First-principles data

Calculations on triclinic ordered Hf$_{0.75}$Zr$_{0.25}$Se$_2$ (#1) with LAK (remark: doubtful: it includes the strain energy of another functional's geometry) yield an energy of mixing from ZrSe2 and HfSe2 in the Pca21 structure of 0.100 meV/atom.